We ran ωB97X-D3(BJ) on gaseous SnMe3(SMe) (name: (methanethiolato)trimethyltin) and found that its central atom–ligand distance d(Sn–C) is 2.131 Å, its internuclear separation R(Sn–S) is 2.391 Å, its narrowest C–Sn–C angle is 110 °, its ∠(C–Sn–C)_max is 112 °, its smallest C–Sn–S bond angle is 106 ° and its largest carbon–tin–sulfur bond angle is 108 °.
When gaseous SnMe3 is calculated with PBE0-D3(BJ), the R(Sn-C), central atom-ligand is 2.164 Å, the intrinsic atomic orbital partial charge on the central tin is 0.84 e and the net atomic charge of the central tin atom by Bader partitioning is 1.14 e.
We ran ωB97X-D3(BJ) on gaseous Sn(nBu)Cl3 (name: butyltrichlorotin) and found that its central atom–ligand distance d(Sn–C) is 2.113 Å, its central atom–ligand distance d(Sn–Cl) is 2.301 Å, its smallest C–Sn–Cl bond angle is 112 °, its largest carbon–tin–chlorine bond angle is 114 °, its narrowest Cl–Sn–Cl angle is 106 ° and its ∠(Cl–Sn–Cl)_max is 107 °.
We ran ωB97X-D3(BJ) on gaseous SnMe2F2 (name: difluorodimethyltin) and found that its central atom–ligand distance d(Sn–C) is 2.106 Å, its central atom–ligand distance d(Sn–F) is 1.924 Å, its C–Sn–C valence angle is 127 °, its bond angle ∠(C–Sn–F) is 106 ° and its F–Sn–F valence angle is 103 °.
When gaseous Sn(tBu)⁻ (triplet, anion of: (tert-butyl)tin) is calculated with ωB97X-D3(BJ), the central atom–ligand distance d(Sn–C) is 2.274 Å.